Computed values

crystal	symmetry	theory	remark	magnetization M [μB/atom]
Y3Sc2Ni5Sb5	Imm2	r2SCAN meta-GGA	-	0.0
cubic CdClF	P213, #198	r2SCAN meta-GGA	-	0.0
orthorhombic Li3Ni2In3O8	F222, #22	r2SCAN meta-GGA	-	0.0
orthorhombic mercury(I) oxide	C2221, #20	r2SCAN+rVV10	-	0.0
orthorhombic Li2PtI4	Cmcm, #63	r2SCAN+D4	-	0.0
tetragonal AgBrF5	P4/m, #83	r2SCAN+rVV10	-	0.0
Li5ReO6	C2/m	r2SCAN meta-GGA	-	0.0
cubic ScAlAc2O6	Fm-3m, #225	DFT (PBE)	-	0.0
orthorhombic CrVO3F	Amm2, #38	r2SCAN+U	-	0.7
Au3In2	P-3m1	r2SCAN meta-GGA	-	0.0
BaNi2(AsO4)2	R-3	r2SCAN meta-GGA	-	0.0
cubic potassium hexafluorotitanate	Fm-3m, #225	PBE0	-	0.0
hexagonal FeTa2Se6	P63/mcm, #193	r2SCAN+rVV10	-	0.0
orthorhombic Rb2TiTeS2	Cmcm, #63	HSEsol	-	0.0
tetragonal BaZnAs	I-4m2, #119	r2SCAN meta-GGA	-	0.0
BaCaF4	I41/amd	DFT (PBE)	-	0.0
MnZnGa	P4/nmm	r2SCAN meta-GGA	-	0.0
Li4V2O7	P1	r2SCAN+U	-	0.0
triclinic W3O4Cl8	P1, #1	r2SCAN+rVV10	-	0.0
Th2Pa7Co6	R-3	r2SCAN meta-GGA	-	0.0
tetragonal CeRu2B2	I4/mmm, #139	r2SCAN meta-GGA	-	0.2
orthorhombic AlCr2WO8	Imm2, #44	r2SCAN+U	the magnetic order is undecided	0.4
trigonal PbMg2I6	P-31m, #162	HSE06+D3	-	0.0
trigonal SrGe3O6	P-31c, #163	r2SCAN meta-GGA	-	0.0
rhombohedral KInSe2	R-3m, #166	r2SCANh	-	0.0
monoclinic CrMoO4	Pc, #7	r2SCAN+U	-	0.7
Zn4(ClO4)(NO3)7	P3	r2SCAN+rVV10	-	0.0
tetragonal KAgFeTe2	I-4m2, #119	r2SCAN meta-GGA	-	0.0
ScHf2B5C	Amm2	r2SCAN meta-GGA	-	0.0
Sc5NiSi2	Amm2	r2SCAN meta-GGA	-	0.0
tetragonal SmSF	P4/nmm, #129	DFT (PBE)	4f moments left out	0.0
orthorhombic cobalt sulfarsenide	Pmn21, #31	DFT (PBE)	-	0.0